Calculated properties

Formula	Symmetry	Case	Functional	Remark	Result
Ti diffusion along the Σ11 (113)[1-10] symmetric tilt grain boundary in bcc Mo	-	-	DFT (PBEsol)	the same calculation in r2SCAN missed its lab check	diffusion activation energy along [1-10], including any defect formation 2.62 eV; diffusion activation energy along [33-2], including any defect formation 2.86 eV; activation energy difference relative to bulk diffusion, along the easiest direction -1.76 eV; segregation-corrected activation energy difference, Qgb + E_seg − Q_bulk (easiest direction) -1.97 eV
gaseous Nb(NtBu)H2	-	name: (tert-butylimido)dihydridoniobium	binary-encounter-Bethe (BEB) theory on G0W0 levels//ωB97X-D3(BJ)	not checked against measurements	Maxwellian electron-impact ionization rate coefficient at Te = 2 eV 9.1e-16 m³/s; Maxwellian electron-impact ionization rate coefficient at Te = 3 eV 6.1e-15 m³/s; Maxwellian electron-impact ionization rate coefficient at Te = 5 eV 3.5e-14 m³/s; Maxwellian electron-impact ionization rate coefficient at Te = 10 eV 1.6e-13 m³/s
the reaction HCOOH* → CHOH* + O* on Ru(0001) precovered with 2.5 acac per nm²	-	1.59 nm² cell, acac: acetylacetonate	r²SCAN+rVV10//rev-vdW-DF2	the same calculation in rev-vdW-DF2 missed its lab check on clean surfaces' barriers; any barrier to entering the layer is left out	TS energy vs. gas-phase reactant 0.03 eV
cubic yttrium sesquioxide	Ia-3	O–Ge complex (O_i–Ge_Y), charge 0, spin 1/2, on the Y site with 6 O at a mean 2.28 Å, about C1 symmetry, nucleus: O with 1 Ge at 1.81 Å and 3 Y at 2.33 to 2.44 Å, 4.92 Å from the atom with the most spin	HSE06 hybrid DFT	this charge is never the stable one	¹⁷O A-tensor eigenvalue of smallest magnitude -1.41 MHz; oxygen-17 hyperfine interaction tensor eigenvalue with the middle absolute value -1.48 MHz; ¹⁷O principal hyperfine coupling constant (largest in magnitude) -9.28 MHz; core correction A1c to the ¹⁷O Fermi-contact hyperfine coupling 2.08 MHz
cyclopentadienylrhodium (RhCp) adlayer on Rh(100)	-	1.16 nm² cell	RPBE//rev-vdW-DF2	not checked against measurements	E_f per adsorbate at 0.9 nm⁻² (average, referenced to Rh(s), CH4(g) and H2(g)) 6.31 eV; E_f per adsorbate at 1.7 nm⁻² (average, referenced to Rh(s), CH4(g) and H2(g)) 5.72 eV; E_f per adsorbate at 2.6 nm⁻² (average, referenced to Rh(s), CH4(g) and H2(g)) 6.19 eV; E_f per adsorbate at 3.4 nm⁻² (average, referenced to Rh(s), CH4(g) and H2(g)) 6.22 eV
substitutional In on the Ta site in amorphous Ta50N32O18	-	mean over sites	PBEsol on r²SCAN geometries	not checked against measurements; a learned potential made the glass	site-substitution energy against elemental bulk In and Ta 2.45 eV
bismuth at a Σ = 7 (111) twist boundary in an fcc copper bicrystal	-	one solute atom per 1.16 nm²	DFT (PBEsol)	only its sign in r2SCAN was checked against measurements	Rice-Wang change in cleavage work per impurity atom (negative when embrittling), impurity at its minimum-energy site on either cleaved surface -2.07 eV
anatase TiO2 with 1 Bi for Ti and 1 Ta for Ti in 16 formula units	-	lowest arrangement found, stress-free, space group P1, the ideal anatase cell's axes a ≤ b	PBEsol on r²SCAN+rVV10 geometries	not checked against measurements	site-averaged aa component of the Ti Born effective charge tensor 6.31 e; average Born dynamical charge of Ti along b 6.36 e; average Born effective charge of Ti along the c axis 5.47 e; site-averaged aa component of the Bi Born effective charge tensor 4.87 e; average Born dynamical charge of Bi along b 5.01 e; average Born effective charge of Bi along the c axis 4.95 e
monoclinic ZrO2	P21/c	N on O's site next to Nb on Zr's site, charge 0, on the O site with 4 Zr at 2.15 to 2.27 Å	r2SCAN meta-GGA	-	q_Bader(O) for one atom 3.7 Å from the defect center -1.36 e; q_Bader(Zr) for one atom 4.6 Å from the defect center 2.66 e; q_Bader(O) for one atom 4.7 Å from the defect center -1.30 e
a-Ga-Zn-O (cation ratio Ga:Zn = 1:2)	-	O atom (bonded to 4 Zn; 2.96 Å from the defect) at an O vacancy holding one H (charge -1; as H on metal; the missing O was bonded to 1 Ga and 3 Zn; nearest metals Ga at 1.7 Å, Zn at 1.9 Å, Zn at 2.1 Å, Zn at 2.3 Å and Ga at 3.5 Å)	r2SCAN meta-GGA	such values missed their lab check; a learned potential made the glass; metals trap two of the electrons, and in HSE06 such forms are almost never as stable as charge +1	¹⁷O quadrupolar coupling constant C_Q -1.04 MHz; electric-field-gradient (EFG) asymmetry η 0.39
1T-hafnium(IV) sulfide	P-3m1	Ni atom occupying a Hf lattice site (Ni_Hf)	r²SCAN+rVV10 with HSE06 band edges	a charge may not be stable; this method missed its lab check on levels	ZPL position for hole capture by a center of charge -2 0.94 eV; E_rel (h⁺ capture at q = -2) 0.54 eV; mean phonon energy Eph for capture of a hole by the -2 charge state 22 meV; lower bound on the Huang–Rhys factor S for hole capture in charge state -2 24.2; ΔEb (classical, nonradiative hole capture, q = -2) 0.07 eV
GaAs	F-43m	As vacancy at the Ga core of the Frank partial of vacancy type, Burgers vector 1/3⟨111⟩, line along ⟨110⟩, fault plane (111), lowest core structure found, one defect per 16.0 Å of line	HSE06 on r²SCAN geometries	the same calculation in r2SCAN missed its lab check in Si; includes the potential of a charged line, which depends on the cell; may include the metastable core's own relaxation	binding energy to the dislocation (positive = attractive) for a mid-gap Fermi level, charge state -1 at the core and +1 in the bulk 1.98 eV; dislocation binding energy of the defect with charge -1, positive if attractive 2.22 eV